Calculated properties

Calculations on Zr3Au4Ge4 (Pm) with DFT (r2SCAN) yield a ⟨V_Bader⟩(Zr) of 14.7 Å^3, a ⟨V_Bader⟩(Au) of 22.6 Å^3 and a ⟨V_Bader⟩(Ge) of 19.4 Å^3.

With r²SCAN+U, we obtain for Ti15TaO32 (P-4m2) a ⟨V_Bader⟩(Ti) of 6.9 Å^3, a ⟨V_Bader⟩(Ta) of 9.1 Å^3 and a ⟨V_Bader⟩(O) of 13.8 Å^3.

With DFT (r2SCAN), we obtain for CoRh3Ir4 (C2/m) a ⟨V_Bader⟩(Co) of 9.9 Å^3, a ⟨V_Bader⟩(Rh) of 13.3 Å^3 and a ⟨V_Bader⟩(Ir) of 14.9 Å^3.

With r²SCAN+rVV10, we obtain for monoclinic Ag3TeSe2 (#12) a ⟨V_Bader⟩(Ag) of 20.8 Å^3, a ⟨V_Bader⟩(Te) of 31.2 Å^3 and a ⟨V_Bader⟩(Se) of 26.3 Å^3.

Calculations on orthorhombic Mg4Ga (#74) with DFT (r2SCAN) yield a ⟨V_Bader⟩(Mg) of 14.5 Å^3 and a ⟨V_Bader⟩(Ga) of 45.9 Å^3.

Calculations on rhombohedral BaPdPtAl (#160) with DFT (r2SCAN) yield a ⟨V_Bader⟩(Ba) of 27.8 Å^3, a ⟨V_Bader⟩(Pd) of 25.8 Å^3, a ⟨V_Bader⟩(Pt) of 30.7 Å^3 and a ⟨V_Bader⟩(Al) of 10.0 Å^3.

With r²SCAN+rVV10, we obtain for Rb2Mn2C12O12·2H2O (P21/c) a ⟨V_Bader⟩(Rb) of 24.5 Å^3, a ⟨V_Bader⟩(Mn) of 10.1 Å^3, a ⟨V_Bader⟩(H) of 2.3 Å^3, a ⟨V_Bader⟩(C) of 6.7 Å^3 and a ⟨V_Bader⟩(O) of 15.5 Å^3.

With DFT (r2SCAN), we obtain for rhombohedral Yb3ScO6 (#148) a ⟨V_Bader⟩(Yb) of 12.7 Å^3, a ⟨V_Bader⟩(Sc) of 8.3 Å^3 and a ⟨V_Bader⟩(O) of 14.8 Å^3.

With DFT (r2SCAN), we obtain for tetragonal Pt2NiIn (#139) a ⟨V_Bader⟩(Pt) of 18.3 Å^3, a ⟨V_Bader⟩(Ni) of 11.2 Å^3 and a ⟨V_Bader⟩(In) of 13.2 Å^3.

Calculations on orthorhombic RhCu3 (#65) with DFT (r2SCAN) yield a ⟨V_Bader⟩(Rh) of 15.1 Å^3 and a ⟨V_Bader⟩(Cu) of 11.2 Å^3.

Calculations on Y2AgAu3Zn4 (P-4m2) with DFT (r2SCAN) yield a ⟨V_Bader⟩(Y) of 16.5 Å^3, a ⟨V_Bader⟩(Ag) of 19.8 Å^3, a ⟨V_Bader⟩(Au) of 26.0 Å^3 and a ⟨V_Bader⟩(Zn) of 15.4 Å^3.

Calculations on monoclinic VCr3Mn2 (#8) with DFT (r2SCAN) yield a ⟨V_Bader⟩(V) of 12.0 Å^3, a ⟨V_Bader⟩(Cr) of 13.5 Å^3 and a ⟨V_Bader⟩(Mn) of 14.1 Å^3.

Calculations on rhombohedral SrRhCu2 (#166) with DFT (r2SCAN) yield a ⟨V_Bader⟩(Sr) of 20.3 Å^3, a ⟨V_Bader⟩(Rh) of 25.5 Å^3 and a ⟨V_Bader⟩(Cu) of 17.1 Å^3.

Calculations on Y2ScRu (Imm2) with DFT (r2SCAN) yield a ⟨V_Bader⟩(Y) of 21.4 Å^3, a ⟨V_Bader⟩(Sc) of 17.0 Å^3 and a ⟨V_Bader⟩(Ru) of 36.7 Å^3.

Calculations on triclinic V3W6Mo (#2) with DFT (r2SCAN) yield a ⟨V_Bader⟩(V) of 10.9 Å^3, a ⟨V_Bader⟩(W) of 17.2 Å^3 and a ⟨V_Bader⟩(Mo) of 15.2 Å^3.

Calculations on VNiAl2 (P4/mmm) with DFT (r2SCAN) yield a ⟨V_Bader⟩(V) of 14.0 Å^3, a ⟨V_Bader⟩(Ni) of 18.6 Å^3 and a ⟨V_Bader⟩(Al) of 10.0 Å^3.

Calculations on monoclinic Fe2P2O7·2H2O (#14) with r²SCAN+U yield a ⟨V_Bader⟩(Fe) of 9.8 Å^3, a ⟨V_Bader⟩(H) of 2.0 Å^3, a ⟨V_Bader⟩(P) of 2.8 Å^3 and a ⟨V_Bader⟩(O) of 15.0 Å^3.

Calculations on trigonal K3Sc(BO3)2 (#164) with DFT (r2SCAN) yield a ⟨V_Bader⟩(K) of 19.1 Å^3, a ⟨V_Bader⟩(Sc) of 8.5 Å^3, a ⟨V_Bader⟩(B) of 1.7 Å^3 and a ⟨V_Bader⟩(O) of 16.1 Å^3.

With DFT (r2SCAN), we obtain for tetragonal LiPb2OsO6 (#87) a ⟨V_Bader⟩(Li) of 3.1 Å^3, a ⟨V_Bader⟩(Pb) of 18.7 Å^3, a ⟨V_Bader⟩(Os) of 9.2 Å^3 and a ⟨V_Bader⟩(O) of 12.4 Å^3.

Calculations on rhombohedral TlLuSe2 (#166) with r²SCAN+rVV10 yield a ⟨V_Bader⟩(Tl) of 29.9 Å^3, a ⟨V_Bader⟩(Lu) of 14.6 Å^3 and a ⟨V_Bader⟩(Se) of 32.6 Å^3.

With DFT (r2SCAN), we obtain for orthorhombic CaAuZnAl2 (#44) a ⟨V_Bader⟩(Ca) of 14.3 Å^3, a ⟨V_Bader⟩(Au) of 33.5 Å^3, a ⟨V_Bader⟩(Zn) of 19.4 Å^3 and a ⟨V_Bader⟩(Al) of 16.2 Å^3.

Calculations on Y6C2Te3S (C2/m) with DFT (r2SCAN) yield a ⟨V_Bader⟩(Y) of 15.6 Å^3, a ⟨V_Bader⟩(C) of 23.1 Å^3, a ⟨V_Bader⟩(Te) of 37.3 Å^3 and a ⟨V_Bader⟩(S) of 27.5 Å^3.

Calculations on rhombohedral SrNiZnGa (#160) with DFT (r2SCAN) yield a ⟨V_Bader⟩(Sr) of 21.7 Å^3, a ⟨V_Bader⟩(Ni) of 19.8 Å^3, a ⟨V_Bader⟩(Zn) of 20.6 Å^3 and a ⟨V_Bader⟩(Ga) of 21.8 Å^3.

With DFT (r2SCAN), we obtain for tetragonal CaIrGa6 (#123) a ⟨V_Bader⟩(Ca) of 14.7 Å^3, a ⟨V_Bader⟩(Ir) of 23.2 Å^3 and a ⟨V_Bader⟩(Ga) of 18.5 Å^3.